Calculated properties

* Br3FeH4N [P63], S-on-N substitution, 1/4 substitution: r2SCAN+rVV10 net spin moment of the cell 15 μB, largest spin moment on one atom 3.533 μB
* ordered InAs0.5Sb0.5 [Cm], Mg-on-In substitution (site 6 of 8), 1/24 substitution: HSE06 (remark: doubtful: the cell isn't fully relaxed) calculated gap between filled and empty levels 0.000 eV
* KNa2H3Cl6 [C2/m]: TM (remark: doubtful: it includes the strain energy of another functional's geometry) formation energy -1.20 eV/atom
* Ag2In [Pnma]: optPBE-vdW calculated band gap 0.00 eV
* Co5Fe6Ni [P-3m1]: SOGGA calculated band gap 0.00 eV
* Hf2CoGe2 [Cmmm]: r2SCAN lattice constant a 8.815 Å, lattice constant b 8.815 Å, lattice constant c 4.187 Å
* O5SiZn2 [Cm], Cu-on-Zn substitution, 1/8 substitution: SOGGA (remark: doubtful) calculated widest gap near the Fermi level 1.792 eV
* WCr4Ga [F-43m]: HSE06 density of states within about 0.4 eV of the Fermi level 0.387 states/eV per atom
* CaIn2Pd4 [P42/mnm]: PBEsol formation energy -0.52 eV/atom
* GaGe10Si6Sn7 [P1], intermediate pair: HSE06 (remark: doubtful) density of states within about 0.4 eV of the Fermi level 0.096 states/eV per atom
* ordered RbAl0.25In0.75BiH [P3m1]: MACE-MPA-0 (machine-learned potential) elastic Debye temperature 142.1 K
* MgPt2Ti2 [P4/mbm], neutral C in an interstitial position, 30-atom supercell, referenced to the pure elements: r2SCAN+SOC (remark: doubtful: it includes the strain energy of another functional's geometry) formation energy 0.05 eV
* Hg3Se2Te4Zn3 [Pmm2], neutral Zn-on-Hg antisite (site 2 of 3), 24-atom supercell, referenced to the pure elements: r2SCAN formation energy -0.91 eV
* Ge2La3Ni3 [Cmcm], (010) face, 10.3 Å slab: r2SCAN mean distance to the nearest neighbour 2.585 Å, distance between the film's outermost nuclei 8.316 Å, shortest distance between two atoms 2.501 Å
* ScTaRuIr [F-43m]: r2SCAN+SOC density of states within about 0.4 eV of the Fermi level 0.787 states/eV per atom
* CaS3Sn2 [I4/mmm], (110) face, 8.6 Å slab: optB88-vdW ionization energy 4.20 eV
* HfPtRuSi2 [I-4m2]: PBEsol density of states within about 0.4 eV of the Fermi level 0.366 states/eV per atom
* Mo4Ta5 [I4/mmm]: PET-MAD-S 1.6 (machine-learned potential) volume 17.0 Å³/atom
* CoRu4 [R-3m]: PBEsol+DMFT largest lasting moment of a d shell in the paramagnet 0.539 μB, largest instantaneous moment of a d shell 1.610 μB, mass enhancement of the quasiparticles 1.429
* rock-salt NZr, O-on-N substitution, 1/16 substitution: r2SCAN substitution energy -1.46 eV
* CuMgP [P63mc], (11-20) face, 7.9 Å slab: HSE06 mean distance to the nearest neighbour 2.389 Å, distance between the film's outermost nuclei 7.430 Å, shortest distance between two atoms 2.241 Å
* Ni2PtSi3 [R3m], (11-20) face, 5.6 Å slab: MS0 (remark: doubtful: the cells may differ in a second way, such as a distortion that only some of them made, so their differences needn't come from the stated change) work function 4.94 eV
* AuAgSb [F-43m], (110) surface, 18.2 Å film: MGGAC density of states within about 0.2 eV of the Fermi level 0.396 states/eV per atom
* O4Sc2Sr [Cmcm]: PBEsol formation energy -3.41 eV/atom
* MgSeSiTe3Tl2 [Cm]: PET-OMat-S (machine-learned potential) formation energy -0.47 eV/atom
* AuPd4Sn [C2/m]: PBEsol lowest optical phonon at the zone centre (negative if imaginary) 97.96 cm⁻¹
* GaRu5Zr4 [P4/mmm], neutral Zr-on-Ru antisite (site 1 of 3), supercell of 40 atoms: SG4 density of states within about 0.4 eV of the Fermi level 0.486 states/eV per atom
* AuBi2Sr [P4/nmm], (100) face, 9.5 Å slab: HSE06 calculated band gap 0.00 eV
* AlAuCaSr [Amm2], (010) face, 4.4 Å slab: r2SCAN+SOC calculated band gap 0.00 eV
* AgPd2Zn [P4/mmm], Ga-on-Zn substitution, 25% Ga doping: LDA density of states within about 0.4 eV of the Fermi level 0.269 states/eV per atom
* BiCuO2 [C2/m], (010) face, 7.2 Å slab: MACE-MPA-0 (machine-learned potential) surface energy 0.20 J/m2
* RuPt14Pd [P4/mmm], neutral Pd-on-Pt antisite (site 5 of 5), 32-atom cell, from the pure elements: PBEsol formation energy -0.04 eV